| compound | case | theory | remark | solute binding energy relative to a substitutional site in bulk Ru, negative if bound [eV] |
|---|---|---|---|---|
| Ni at the (10-12)[1-210] symmetric tilt grain boundary in hcp Ru | substituting for Ru 2.9 Å from the boundary plane, one solute atom per 0.69 nm² | r²SCAN | this method missed its lab check | -0.09 |